Calculated properties

We ran r2SCAN+rVV10 on the reaction O-Si(OEt)3* + H2O → O-Si(OH)(OEt)2* + EtOH (co-reactant's ligand exchange; following O-H* + Si(OEt)4 → O-Si(OEt)3* + EtOH; the grafted Si is bonded to two O of the surface) on hydroxylated HfO2 (monoclinic) (-111), 2.3 terminal + 2.3 bridging OH/nm^2 (A = 1.31 nm² per surface cell) (remark: this method missed its lab check on barriers; a higher saddle may lie on the way; the barrier may be largely the molecule's release from another site) and found that its activation barrier (from the adsorbed state) is 1.79 eV and its transition-state energy (relative to the separated reactants) is 0.40 eV. When the reaction S-H* + ZnEt2 → S-ZnEt* + C2H6 (first ligand exchange) on mixed SH- and H-terminated Ge(100)-(2×1), one of each on every dimer, SH all on one side of the dimer row (A = 1.28 nm² per surface cell) is calculated with RPBE//r2SCAN+rVV10 (remark: r2SCAN+rVV10 missed its lab check on barriers), the activation barrier (from the adsorbed state) is 0.44 eV, the transition-state energy (relative to the separated reactants) is 0.90 eV, the reverse barrier (from the adsorbed products) is 1.93 eV and the overall barrier (largest rise from any state to a later one, desorption included) is 0.90 eV. When the reaction NH2(g) + H* → NH3(g) (abstraction by a radical) at a surface C atom on 4H-SiC(000-1) surface covered with H atoms (in-plane supercell area of 0.98 nm²) is calculated with rev-vdW-DF2//r2SCAN+rVV10 (remark: r2SCAN+rVV10 missed its lab check on barriers), the activation barrier (from the adsorbed state) is -0.05 eV, the transition-state energy (relative to the separated reactants) is -0.24 eV, the reverse barrier (from the adsorbed products) is 0.49 eV and the overall barrier (largest rise from any state to a later one, desorption included) is 0.23 eV. When the reaction PH3(g) + CH3* → PH2* + CH4(g) (exchange with a surface group; the molecule's H atom bonds to the surface group's C atom, and the rest of the molecule stays on the surface) at a surface In atom on otherwise clean InSb(110) (a neighbouring Sb bears H, 1.80 nm² cell) is calculated with RPBE//r2SCAN+rVV10 (remark: not checked against measurements), the activation barrier (from the adsorbed state) is 1.18 eV, the transition-state energy (relative to the separated reactants) is 1.05 eV and the reverse barrier (from the adsorbed products) is 1.57 eV. When the etch step (*Ge)(*Si)(*SiF)GeF + HF(g) → (*Ge)(*Si)GeF2 + *SiHF (HF breaking the Ge-Si dimer bond) on Si0.5Ge0.5(100)-(2×1), with one F on each dimer atom (at the Ge that starts bonded to F at 1.75, Si at 2.40, Si at 2.47 and Ge at 2.44 Å, whose 2.47 Å bond breaks, 1.22 nm² cell) is calculated with RPBE//r2SCAN+rVV10 (remark: r2SCAN+rVV10 missed its lab check on barriers; one random arrangement of the alloy), the activation barrier (from the adsorbed state) is 1.57 eV, the transition-state energy (relative to the separated reactants) is 1.45 eV and the reverse barrier is 1.66 eV. We ran r2SCAN+rVV10 on the etch step ClF3(g) → ClF2 (on 3 Sr) + F (on 2 Sr) (ClF3 breaking its Cl-F bond) on clean SrO-terminated (001) surface of tetragonal SrTiO3 (surface area of 1.21 nm² per cell) (remark: not checked against measurements; a spin crossing wasn't calculated; no saddle was found) and found that its activation barrier (from the start of the path) is 0.00 eV. We ran HSE06-D3(BJ)//r2SCAN+rVV10 with a CCSD(T) cluster correction on the reaction O-H* + BCl3 + NH3 → O-BCl2* + NH3·HCl (first ligand exchange) on α-cristobalite SiO2(101) slab with 4.9 single Si–OH groups per square nanometer of surface (in-plane supercell area of 1.63 nm²) (remark: r2SCAN+rVV10 missed its lab check on barriers; a higher saddle may lie on the way; the saddle covers only a later part of the step) and found that its activation barrier (from the start of the path) is 0.22 eV and its transition-state energy (relative to the separated reactants) is -2.19 eV. When the etch step *Ga + *AsH2 + HCl(g) → *Ga-Cl + AsH3(g) (HCl turning AsH2 into AsH3; once the site has reacted with 2 HCl) on adsorbate-free GaAs(110) (simulation cell of 1.35 nm²) is calculated with RPBE//r2SCAN+rVV10 (remark: not checked against measurements; a lower path may exist), the activation barrier (from the adsorbed state) is 0.70 eV, the transition-state energy (relative to the separated reactants) is 0.67 eV and the reverse barrier (from the adsorbed products) is 0.42 eV. We ran HSE06-D3(BJ)//r2SCAN+rVV10 on the etch step *InF3 + HF(g) → *InF3-F + H (on 1 O) (HF splitting its H-F bond) on bixbyite In2O3(111) with a fluorinated surface holding 10.1 F per nm² (at a site with one In that starts bonded to O at 2.09, O at 2.17, O at 2.29, F at 2.11, F at 2.16 and F at 2.24 Å, 1.78 nm² cell) (remark: not checked against measurements; a barrierless path may exist; a higher saddle may lie on the way; a lower path may exist; a surface atom is also pulled from its site; the surface has many forms, and lower ones may exist) and found that its activation barrier (from the adsorbed state) is 1.31 eV, its transition-state energy (relative to the separated reactants) is 0.53 eV and its reverse barrier is 0.78 eV. We ran r2SCAN+rVV10 on the reaction H* + H* → H2(g) (recombinative desorption) at a threefold atom at the trench's edge and the dimer atom that it bears (In-H and As-H) on β2(2×4) InAs (001) slab with an otherwise bare surface (A = 2.96 nm² per surface cell) (remark: this method missed its lab check on barriers) and found that its activation barrier is 1.47 eV and its reverse barrier (from the adsorbed products) is 1.49 eV. When the etch step (*N)2(*NH)Si(OH) + H2O(g) + H2O(g) → (*N)(*NH)Si(OH)2 + *NH + H2O(g) (H2O breaking the Si-N back bond (to *N), with a second H2O as the proton's relay) on (0001)-oriented β-Si3N4 covered by NH2 and NH species at respective areal densities of 6.0 and 6.0 per nm² (simulation cell of 1.50 nm²) is calculated with HSE06-D3(BJ)//r2SCAN+rVV10 with a ωB97M-V cluster correction (remark: r2SCAN+rVV10 missed its lab check on barriers; a lower path may exist), the activation barrier (from the adsorbed state) is 2.12 eV, the transition-state energy (relative to the separated reactants) is 1.12 eV, the reverse barrier (from the adsorbed products) is 0.49 eV and the overall barrier (largest rise from any state to a later one, desorption included) is 2.12 eV. We ran RPBE//r2SCAN+rVV10 on the reaction O-ZnMe* + H2O → O-Zn(OH)* + CH4 (co-reactant's ligand exchange; following O-H* + ZnMe2 → O-ZnMe* + CH4; the grafted Zn is bonded to two O of the surface) on a-InGaZnO4 surface with an areal OH density of 6.9 × 10¹⁴ cm⁻² (in-plane supercell area of 1.16 nm²) (remark: r2SCAN+rVV10 missed its lab check on barriers; a lower path may exist; one patch of a glass that a learned potential made; the barrier may be largely the molecule's release from another site) and found that its activation barrier (from the adsorbed state) is 1.63 eV, its transition-state energy (relative to the separated reactants) is 1.44 eV and its reverse barrier (from the adsorbed products) is 0.87 eV. When the ligand transfer F* + Al(C2H5)3 → C2H5* + AlF(C2H5)2, which hands C2H5 to a top Zr atom (originally bonded to 6 F) on β-ZrF4(-111) (1.80 nm² cell) is calculated with ωB97M-V//r2SCAN+rVV10 (remark: r2SCAN+rVV10 missed its lab check on barriers; a higher saddle may lie on the way; a lower path may exist), the activation barrier (from the adsorbed state) is 0.28 eV, the transition-state energy (relative to the separated reactants) is -0.73 eV and the reverse barrier (from the adsorbed products) is 0.14 eV. When the reaction Si-O + NH3 → Si-NH2 + H-O of one molecule with one Si-O bond in CaMgSi2O6 (amorphous) (at one 1.6 Å bond picked as typical, with the attacked Si bonded to 4 O, and the leaving O to 1 Si, 1 Mg and 1 Ca at angles of 118° and 144° to the bond) is calculated with r2SCAN on r2SCAN+rVV10 geometries (remark: barely checked against measurements; a learned potential made the glass; other bonds change too; probably about 0.2 eV too low, to judge by coupled cluster on molecules; the search is unsure in glasses with a metal; includes the molecule's move from another atom, where it may react more easily; leaves out any barrier to the bond's final parting), the activation barrier (from the molecule's lowest state beside the bond) is 1.48 eV. When the reaction AlMe3 → AlMe2* + Me* (dissociative adsorption) on monoclinic-phase WO3(001) with no adsorbates (A = 1.08 nm² per surface cell) is calculated with HSE06-D3(BJ)//r2SCAN+rVV10 (remark: r2SCAN+rVV10 missed its lab check on barriers; charge probably enters the slab's conduction band, so it's sensitive to the k-mesh and method), the activation barrier (from the adsorbed state) is 0.76 eV and the overall barrier (largest rise from any state to a later one) is 0.76 eV. When the reaction NH2* + H* → NH3(g) (recombinative desorption) at two neighbouring top atoms (In-NH2 and In-H) on InN(0001) with H background coverage around the reaction site (H adatoms at 0.75 per surface atom, 1.30 nm² cell) is calculated with rev-vdW-DF2//r2SCAN+rVV10 (remark: r2SCAN+rVV10 missed its lab check on barriers; the surface rearranged as it relaxed), the activation barrier is 1.13 eV. When the etch step (*Si)(*SiH)Si(OH)2 + H2O(g) → (*SiH)Si(OH)3 + *SiH (H2O breaking the Si-Si back bond; once the site has reacted with 1 H2O) on (110) surface of silicon with every outermost atom terminated by a single hydrogen atom (simulation cell of 1.25 nm²) is calculated with HSE06-D3(BJ)//r2SCAN+rVV10 (remark: r2SCAN+rVV10 missed its lab check on barriers), the activation barrier (from the adsorbed state) is 1.12 eV, the transition-state energy (relative to the separated reactants) is 0.64 eV, the reverse barrier is 2.02 eV and the overall barrier (largest rise from any state to a later one) is 1.12 eV. We ran r2SCAN+rVV10 on the etch step (*C)2(*CH)CH + HCl(g) → (*C)2CHCl + *CH2 (HCl breaking the C-C dimer bond) on diamond(100)(2×1) with a single H on every dimer atom (simulation cell of 1.01 nm²) (remark: this method missed its lab check on barriers; a higher saddle may lie on the way; the saddle covers only a later part of the step) and found that its activation barrier (from the adsorbed state) is 1.94 eV, its transition-state energy (relative to the separated reactants) is 1.77 eV and its overall barrier (largest rise from any state to a later one) is 1.94 eV. When the reaction Si-O + H2 → Si-H + H-O of one molecule with one Si-O bond in MgSiO3 (amorphous) (mean of representative bonds, n = 3) is calculated with rev-vdW-DF2 on r2SCAN+rVV10 geometries (remark: barely checked against measurements; a learned potential made the glass; probably about 0.2 eV too low, to judge by coupled cluster on molecules; the search is unsure in glasses with a metal; at some sites a higher saddle may lie on the way; at some sites it includes the molecule's move from another atom, where it may react more easily), the activation barrier (from the molecule's lowest state beside the bond) is 1.98 eV. When the etch step CH3F(g) → CH3 (on 1 O) + F (on 2 Zr) (CH3F breaking its C-F bond) on ZrO2(001) (monoclinic, clean surface) (simulation cell of 1.07 nm²) is calculated with r2SCAN+rVV10 (remark: not checked against measurements; the surface is metastable, as it has a lower form), the activation barrier (from the adsorbed state) is 1.29 eV, the transition-state energy (relative to the separated reactants) is 0.39 eV and the reverse barrier is 3.11 eV. When the etch step CCl4(g) → CCl3 (on 2 Ni) + Cl (on 1 Ni), where the CCl3 is held only through its Cl, with no bond from its C to the surface (CCl4 breaking its C-Cl bond) on adsorbate-free NiO(100) (surface area of 1.38 nm² per cell) is calculated with HSE06-D3(BJ)//r2SCAN+rVV10 (remark: not checked against measurements; a spin crossing wasn't calculated; no Hubbard U), the activation barrier (from the adsorbed state) is 1.46 eV, the transition-state energy (relative to the separated reactants) is 0.74 eV, the reverse barrier is 0.21 eV and the overall barrier (largest rise from any state to a later one) is 1.46 eV. When the etch step HCl(g) → Cl (on 1 Cu) + H (on 1 O), with the surface's Cu-Cu formed, and Cu-Cu parted (HCl splitting its H-Cl bond, starting over Cu and O) on adsorbate-free Cu2O(111) (simulation cell of 1.24 nm²) is calculated with r2SCAN+rVV10 (remark: not checked against measurements; no saddle was found; the surface is metastable, as it has a lower form), the activation barrier (from the start of the path) is 0.00 eV. We ran rev-vdW-DF2//r2SCAN+rVV10 on the etch step (*AsH)(*Cl)GaCl2 → the surface without it + GaCl3(g) (GaCl3 leaving; once the site has reacted with 3 HCl) on adsorbate-free In0.5Ga0.5As(110) (simulation cell of 1.46 nm²) (remark: not checked against measurements; no saddle was found; the alloy is an ordered stand-in) and found that its activation barrier is 1.41 eV. We ran r2SCAN+rVV10 on the ligand transfer F* + SOCl2 → Cl* + SOFCl, which hands Cl to a top La atom (originally bonded to 9 F) on LaF3(0001) facet (surface area of 1.33 nm² per cell) (remark: this method missed its lab check on barriers; a lower path may exist) and found that its activation barrier (from the adsorbed state) is 1.64 eV, its transition-state energy (relative to the separated reactants) is 0.88 eV, its reverse barrier (from the adsorbed products) is 1.58 eV and its overall barrier (largest rise from any state to a later one, desorption included) is 1.64 eV. We ran rev-vdW-DF2//r2SCAN+rVV10 on the reaction NH3(g) → NH2* + H* (dissociative adsorption; NH2 goes to the In atom and H to the P atom) at two bonded surface atoms (bare In and bare P) on bare (110) face of InP (in-plane supercell area of 1.47 nm²) (remark: r2SCAN+rVV10 missed its lab check on barriers) and found that its activation barrier (from the adsorbed state) is 1.83 eV, its transition-state energy (relative to the separated reactants) is 0.71 eV and its reverse barrier is 0.19 eV. When the ligand transfer F* + HI → I* + HF, which hands I to a top Hf atom (originally bonded to 6 F) on HfF4(100) facet (surface area of 1.52 nm² per cell) is calculated with ωB97M-V//r2SCAN+rVV10 (remark: r2SCAN+rVV10 missed its lab check on barriers; a lower path may exist), the activation barrier (from the adsorbed state) is 0.85 eV, the transition-state energy (relative to the separated reactants) is 0.19 eV, the reverse barrier (from the adsorbed products) is 0.30 eV and the overall barrier (largest rise from any state to a later one, desorption included) is 1.04 eV. When the ligand transfer F* + AlCl(CH3)2 → Cl* + AlF(CH3)2, which hands Cl to a top Sn atom (originally bonded to 6 F) on SnF4(001) (1.65 nm² cell) is calculated with RPBE//r2SCAN+rVV10 (remark: r2SCAN+rVV10 missed its lab check on barriers; a higher saddle may lie on the way), the activation barrier (from the adsorbed state) is 0.59 eV, the transition-state energy (relative to the separated reactants) is -0.37 eV, the reverse barrier (from the adsorbed products) is 0.31 eV and the overall barrier (largest rise from any state to a later one, desorption included) is 0.59 eV. When the reaction As-As + HCl → As-Cl + H-As of one molecule with one As-As bond in As2Se3 (amorphous) (reaction at the bond whose TS lies lowest of those examined) is calculated with r2SCAN on r2SCAN+rVV10 geometries (remark: barely checked against measurements; a learned potential made the glass; probably about 0.2 eV too low, to judge by coupled cluster on molecules; a higher saddle may lie on the way), the activation barrier (from the molecule's lowest state beside the bond) is 1.00 eV. We ran r2SCAN+rVV10 on the reaction O-H* + Al(OMe)3 → O-Al(OMe)2* + MeOH (first ligand exchange) on hydroxylated α-Al2O3(0001), with 15.3 bridging OH per nm² (1.37 nm² cell) (remark: this method missed its lab check on barriers) and found that its activation barrier (from the adsorbed state) is 0.34 eV, its transition-state energy (relative to the separated reactants) is -2.39 eV and its reverse barrier (from the adsorbed products) is 0.28 eV. We ran RPBE//r2SCAN+rVV10 on the reaction N-Ga(NMe2)2* + NH3 → N-Ga(NH2)(NMe2)* + HNMe2 (co-reactant's ligand exchange; following N-H* + Ga(NMe2)3 → N-Ga(NMe2)2* + HNMe2; the grafted Ga is bonded to one NH and one NH2 of the surface) on GaN(10-10), with one NH2 on each top Ga and one H on each top N (0.99 nm² cell) (remark: r2SCAN+rVV10 missed its lab check on barriers; a higher saddle may lie on the way) and found that its activation barrier (largest rise from a minimum to a saddle) is 0.63 eV, its transition-state energy (relative to the separated reactants) is 0.45 eV and its reverse barrier (largest rise from a minimum to a saddle) is 0.37 eV. When the reaction Me* + H* → CH4 (ligand's removal by adsorbed hydrogen; following CH4 → Me* + H*) on Ta(110) clean surface (A = 1.23 nm² per surface cell) is calculated with r2SCAN+rVV10 (remark: not checked against measurements), the activation barrier is 2.08 eV and the reverse barrier (from the adsorbed products) is 0.48 eV. We ran r2SCAN+rVV10 on the ligand transfer F* + Hhfac → hfac* + HF, which hands hfac to a top Sn atom (originally bonded to 5 O and 1 F) on rutile SnO2(110) fluorinated to a coverage of 9.3 F atoms/nm² (surface area of 1.29 nm² per cell) (remark: this method missed its lab check on barriers; a lower path may exist; sensitive to the slab's thickness) and found that its activation barrier (from the adsorbed state) is 0.95 eV, its transition-state energy (relative to the separated reactants) is 0.25 eV and its reverse barrier (from the adsorbed products) is 0.25 eV.